Calculated properties

CH3C(CH2)CH3(ads) → CH3C(CH)CH3(ads) + H(ads) on Al-terminated γ-TiAl(110) by optB88-vdW//rev-vdW-DF2 (remark: not checked against measurements) → ΔE_rxn (species adsorbed separately) -0.23 eV
bare Ir(111) slab, reaction Ru(tmm)(CO)3 → Ru(tmm)(CO)2* + CO* (Ru(tmm)(CO)3 = tricarbonyl(trimethylenemethane)ruthenium), 1.02 nm² supercell by r²SCAN+rVV10 (remark: not checked against measurements) → ΔE, separated reactants → adsorbed products, annealed surface -4.26 eV
a-SiO2 with an OH site density of 4.1 sites/nm², reaction Ru(PhEt)(Et-chd) → Ru(PhEt)* + Et-chd (Ru(PhEt)(Et-chd) = (1-ethyl-1,4-cyclohexadiene)(ethylbenzene)ruthenium) at a full inhibitor layer of trimethoxy(propyl)silane (bound by Si(nPr)(OMe)3 + H* → SiC5H13O2* + CH4O; 2.8 per nm²), less one molecule per cell,, 1.45 nm² supercell by r²SCAN+rVV10 (remark: not checked against measurements; one patch of a glass that a learned potential made; the slab has a lower form) → E(separated products) − E(separated reactants) 2.84 eV
splitting of adsorbed TiI4 into adsorbed TiI3 and one iodine adatom on the silicon-terminated (210) face of TiSi (axis lengths b < c < a) by RPBE//rev-vdW-DF2 (remark: this method puts whole depositions too far uphill) → ΔE_rxn (species adsorbed separately) -0.34 eV
surface reaction HCl* + O* → OH* + Cl* on the Si-terminated tetragonal MoSi2(112) surface by rev-vdW-DF2 (remark: not checked against measurements) → ΔE_rxn (species adsorbed separately) -1.68 eV
surface decomposition of AlClF* to AlCl* + F* on the Al termination of Al3Ta(110) by r²SCAN+rVV10//rev-vdW-DF2 (remark: this method puts whole depositions too far uphill) → ΔE_rxn (species adsorbed separately) 0.80 eV
organosilicate glass (SiCOH) with 25% of its bridges as Si-CH2-Si (Si32C16O48H32 model), reaction Si-C + HF → Si-F + H-C of one molecule with one Si-C bond, at one 1.85 Å Si–C linkage selected for a low-energy saddle point, target Si bonded to 2 O and 2 C, leaving C to 2 H and 2 Si, with Si–C–X angles of 107°, 108° and 120° by PBE0-D3(BJ) on r²SCAN+rVV10 geometries (remark: the same calculation in r2SCAN+rVV10 missed its lab check on reaction energies; the glass is a bond-switching model) → reaction energy relative to the gas-phase molecule and the pristine glass (negative = exothermic) -1.44 eV
Al(CH3)2Cl* → Al(CH3)2* + Cl* on Al/Rh-terminated RhAl(110) by optB88-vdW//rev-vdW-DF2 (remark: this method puts whole depositions too far uphill) → ΔE_rxn (species adsorbed separately) 0.14 eV
splitting of an adsorbed H2 molecule into 2 H adatoms on O-precovered Mo(110), O coverage 8.0 nm⁻², surface cell area 1.12 nm² by r²SCAN+rVV10//rev-vdW-DF2 (remark: not checked against measurements) → ΔE_rxn (species adsorbed separately) -0.99 eV
reaction Al(CH3CH(CH2)CH3)(hfac)* → Al(CH3CH(CH2)CH3)* + hfac* on Al-terminated θ-CuAl2(001), hfac: hexafluoroacetylacetonate by rev-vdW-DF2 (remark: this method puts whole depositions too far uphill; the surface itself rearranges) → ΔE_rxn (species adsorbed separately) 0.45 eV
reaction Ni(CH2CHCH2)(Cp)* → Ni(CH2CHCH)(Cp)* + H* on Ni/Si-terminated NiSi(111) by r²SCAN+rVV10//rev-vdW-DF2 (remark: this method puts whole depositions too far uphill) → ΔE_rxn (species adsorbed separately) -1.83 eV
reaction Ru(acac)* + O* → Ru(CH3C(O)CHC(CH2)O)* + OH* on Ru(10-11), acac: acetylacetonate by optB88-vdW//rev-vdW-DF2 (remark: this method puts whole depositions too far uphill; close to its periodic image, so may depend on the cell's size) → ΔE_rxn (species adsorbed separately) 0.15 eV
otherwise clean Si(111)-2×2 with adatoms, reaction H* + H* → H2(g) (recombinative desorption) at an adatom and the nearest rest atom (Si-H and Si-H), 1.54 nm² cell by rev-vdW-DF2//r²SCAN+rVV10 (remark: not checked against measurements) → ΔE_rxn (separated products) 1.45 eV, energy of reaction to the adsorbed products (desorption not included) 1.40 eV, E_des (product) 0.05 eV
reaction Ir(cyclo[CCHCHCHCH])(CO)2* → Ir(CO)2* + cyclo[CCHCHCHCH]* on Si-terminated IrSi(011) (axes b < a < c) by rev-vdW-DF2 (remark: this method puts whole depositions too far uphill) → ΔE_rxn (species adsorbed separately) -0.21 eV
β-Si3N4(0001) with 6.0 NH2 and 6.0 NH per nm², reaction N-H* + N-SiH(NMe2)2* → (N)2SiH(NMe2)* + HNMe2 (later ligand exchange; following N-H* + SiH(NMe2)3 → N-SiH(NMe2)2* + HNMe2; the grafted Si is bonded to one NH of the surface), 1.50 nm² cell by r²SCAN+rVV10 (remark: not checked against measurements) → E_rxn to the isolated products, best site sampled 0.93 eV
fluorinated (-111) surface of monoclinic HfO2 with 18.3 F atoms per nm², ligand transfer F* + BCl3 → Cl* + BFCl2, which hands Cl to a top Hf atom (originally bonded to 5 F and 3 O), 1.31 nm² surface cell by ωB97M-V//r²SCAN+rVV10 (remark: not checked against measurements; a surface atom is also pulled from its site; the product has a lower form; the starting site has a lower form; the surface is metastable, as it has a lower form) → energy of reaction between the separated reactants and the separated products 0.54 eV, reaction energy of the product desorption step 0.68 eV
the reaction CO2* → CO* + O* on Si-terminated Mo3Si(110) by r²SCAN+rVV10//rev-vdW-DF2 (remark: not checked against measurements) → ΔE_rxn (species adsorbed separately) -1.10 eV
a-Al2O3 with an OH site density of 7.2 sites/nm², reaction O-H* + Si3H8 → O-SiH(SiH3)2* + H2, 1.11 nm² supercell by HSE06-D3(BJ)//r²SCAN+rVV10 (remark: not checked against measurements; one patch of a glass that a learned potential made; other bonds change too; the slab has a lower form) → ΔE_rxn (separated reactants → adsorbed products) -0.90 eV, E(separated products) − E(separated reactants) -0.76 eV, byproduct desorption energy, E_des 0.13 eV
acac* + H2O* → Hacac* + OH* on Pt(111), Hacac: acetylacetone (enol), acac: acetylacetonate by r²SCAN+rVV10//rev-vdW-DF2 (remark: not checked against measurements) → ΔE_rxn (species adsorbed separately) 0.27 eV
surface decomposition of NH2* to NH* + H* on the Al termination of Al3Ti(110) by optB88-vdW//rev-vdW-DF2 (remark: not checked against measurements) → ΔE_rxn (species adsorbed separately) -0.22 eV
amorphous WO3 slab with a surface OH density of 4.1 per nm², modeling the native oxide on tungsten, reaction Ru(dmbd)(CO)3 → C9H9O3Ru* + H* (by C-H scission; Ru(dmbd)(CO)3 = tricarbonyl(2,3-dimethylbutadiene)ruthenium), 1.46 nm² supercell by r²SCAN+rVV10 (remark: not checked against measurements; one patch of a glass that a learned potential made) → ΔE_rxn (separated reactants → adsorbed products) 0.67 eV
reaction MoHCp2* → MoH(Cp)* + (Cp)* on Mo/N-terminated β-Mo2N(001) by rev-vdW-DF2 (remark: this method puts whole depositions too far uphill) → ΔE_rxn (species adsorbed separately) -0.48 eV
hydroxylated m-ZrO2(-111) with 4.5 × 10¹⁴ bridging OH/cm², reaction O-H* + Zr(NMe2)4 → O-Zr(NMe2)3* + HNMe2 (Zr(NMe2)4 = tetrakis(dimethylamido)zirconium) at a full inhibitor layer of (dimethylamino)trimethylsilane (bound by SiMe3(NMe2) + H* → SiC3H9* + C2H7N; 3.0 per nm²), less one molecule per cell,, 1.33 nm² supercell by HSE06-D3(BJ)//r²SCAN+rVV10 (remark: not checked against measurements) → ΔE_rxn (separated reactants → adsorbed products) -2.03 eV, E(separated products) − E(separated reactants) -1.34 eV
NHNH* → NHN* + H* on Ni(111) by optB88-vdW//rev-vdW-DF2 (remark: not checked against measurements) → ΔE_rxn (species adsorbed separately) -0.14 eV
bare Cu(111) slab, reaction SiH2(NEt2)2 → SiH(NEt2)2* + H* (SiH2(NEt2)2 = bis(diethylamino)silane), 1.48 nm² supercell by optB88-vdW//r²SCAN+rVV10 (remark: not checked against measurements) → ΔE, separated reactants → adsorbed products, annealed surface -1.47 eV
CH4* → CH3* + H* on Rh(211) by rev-vdW-DF2 (remark: not checked against measurements) → ΔE_rxn (species adsorbed separately) -0.29 eV
AlN(0001) surface with hydrogen adatoms, reaction Ga(CH3)3(g) + H* → Ga(CH3)2* + CH4(g) (exchange with a surface group; the molecule's C atom bonds to the surface group's H atom, and the rest of the molecule stays on the surface) at a surface Al atom, 75% H coverage of the top-layer atoms, lateral cell area 1.00 nm² by RPBE//r²SCAN+rVV10 (remark: not checked against measurements; other bonds change too; the product isn't quite the equation's) → E(separated products) − E(separated reactants) 0.58 eV, reaction energy ΔE, separated reactants → adsorbed products (before desorption) 0.65 eV, E_des (product) -0.08 eV
pristine TiN(100), reaction [C5H7O2]* + Mo(C6H6)2 → [C5H7O2]Mo(C6H6)* + C6H6 at a full inhibitor layer of acetylacetone (enol) (bound by Hacac → C5H7O2* + ½ H2; 3.4 per nm²), less one molecule per cell,, 1.78 nm² supercell by r²SCAN+rVV10 (remark: not checked against measurements; a structure isn't fully relaxed) → ΔE_rxn (separated reactants → adsorbed products) 0.29 eV, E(separated products) − E(separated reactants) 0.61 eV
the reaction CH2NH* → CHNH* + H* on Si/Ti-terminated C54-TiSi2(131) (axes a < b < c) by RPBE//rev-vdW-DF2 (remark: not checked against measurements) → ΔE_rxn (species adsorbed separately) 0.27 eV
the reaction TaNCl3* → TaCl3* + N* on N-terminated ε-TaN(10-11) by RPBE//rev-vdW-DF2 (remark: this method puts whole depositions too far uphill) → ΔE_rxn (species adsorbed separately) 0.93 eV
reaction Al(EtCp)I* → AlI* + (EtCp)* on Al/Co-terminated CoAl(110) by rev-vdW-DF2 (remark: this method puts whole depositions too far uphill) → ΔE_rxn (species adsorbed separately) 0.10 eV
reaction W((CH3)3CN)(N(CH3)2)2* → W((CH3)3CN)(N(CH3)2)* + N(CH3)2* on W(110) by optB88-vdW//rev-vdW-DF2 (remark: this method puts whole depositions too far uphill) → ΔE_rxn (species adsorbed separately) -0.50 eV